DFT results

(100) cubic Ca3PI3 surface [I4132], outermost layer Ca, subsurface CaPI3, from the bulk band edges
functional: HSE06
ionization potential (IP): 5.31 eV

La2FeAlO6 [R-3], (11-20) surface, ending in O over O and O, from the bulk band edges
functional: HSE06
ionization potential (IP): 6.94 eV

MnSnF6 [R-3], (01-12) surface, ending in F over 2 F, from the bulk band edges
functional: HSE06
ionization potential (IP): 8.90 eV

(110) orthorhombic Ga2BaO3S surface [Imm2], outermost layer O, subsurface O and BaGa2, from the bulk band edges
functional: r2SCAN
ionization potential (IP): 6.69 eV

(011) orthorhombic Cu2BaSi2O7 surface [Pnma], outermost layer O, subsurface O and Si, from the bulk band edges
functional: r2SCAN
ionization potential (IP): 6.36 eV

(001) triclinic YPSe3S surface [P-1], outermost layer Se, subsurface SeS, from the bulk band edges
functional: HSE06
ionization potential (IP): 6.40 eV

(11-22) trigonal Al12CaSi4O27 surface [P-3], outermost layer O (out of 3 O), subsurface a half layer of O, 2 O (out of 3 O) and O, from the bulk band edges
functional: HSE06
ionization potential (IP): 8.94 eV

2H-CuAlO2 [P63/mmc], (10-11) surface, ending in half a plane of Al over O, from the bulk band edges
functional: r2SCAN
ionization potential (IP): 4.10 eV

(112) tetragonal BiGaPt2Zr2 surface [I-42d], outermost layer Zr, subsurface Zr and Pt, from the bulk band edges
functional: HSE06
ionization potential (IP): 3.70 eV

(01-15) rhombohedral Ru3Hf2Sb2 surface [R3m], outermost layer Ru, subsurface Hf and Ru, from the bulk band edges
functional: r2SCAN
ionization potential (IP): 3.89 eV

(001) orthorhombic Ba3BPS7 surface [Pnma], outermost layer 2 S, subsurface P, from the bulk band edges
functional: r²SCAN+rVV10
ionization potential (IP): 5.82 eV

(110) monoclinic In2Ag2SeS3 surface [C2], outermost layer Ag, subsurface S, from the bulk band edges
functional: HSE06
ionization potential (IP): 6.01 eV

(10-10) trigonal Cu2SrGeS4 surface [P3221], outermost layer S, subsurface S and Sr, from the bulk band edges
functional: r2SCAN
ionization potential (IP): 4.94 eV

(120) orthorhombic VKO3 surface [Pbcm], outermost layer O, subsurface O and O, from the bulk band edges
functional: HSE06
ionization potential (IP): 8.53 eV

MgHgS2 [R3m], (01-18) surface, ending in HgS (out of MgHgS2) over MgHgS2, from the bulk band edges
functional: r2SCAN
ionization potential (IP): 6.20 eV

(111) cubic Ag7PS6 surface [P213], outermost layer 3 S, subsurface 6 Ag, 3 Ag, 3 Ag (out of Ag3S) and 4 S, from the bulk band edges
functional: HSE06
ionization potential (IP): 5.95 eV

(100) monoclinic BaNiS2O8 surface [C2/m], outermost layer O, subsurface O and S, from the bulk band edges
functional: HSE06
ionization potential (IP): 8.83 eV

SnSiS3 [P21/c], (100) surface, ending in half a plane of S over Si, from the bulk band edges
functional: r²SCAN+rVV10
ionization potential (IP): 5.81 eV

(01-1) triclinic Sn3In4O12 surface [P1], outermost layer O, subsurface O, 2 O and O, from the bulk band edges
functional: r2SCAN
ionization potential (IP): 7.20 eV

CdZnTe2 [Cm], (010) surface, ending in CdZnTe2 over CdZnTe2, from the bulk band edges
functional: HSE06
ionization potential (IP): 5.64 eV

(20-1) monoclinic MgBa2B2S6 surface [C2/m], outermost layer S, subsurface B, from the bulk band edges
functional: HSE06
ionization potential (IP): 5.98 eV

(10-14) rhombohedral VMgO2 surface [R-3m], outermost layer VMgO2, subsurface VMgO2, from the bulk band edges
functional: HSE06
ionization potential (IP): 2.65 eV

Cs2LiLuCl6 [Fm-3m], (111) surface, ending in half a plane of Li over CsCl3, from the bulk band edges
functional: r²SCAN+rVV10
ionization potential (IP): 6.83 eV

(111) half-Heusler SnPtZr surface, outermost layer Sn, subsurface Pt, from the bulk band edges
functional: HSE06
ionization potential (IP): 4.68 eV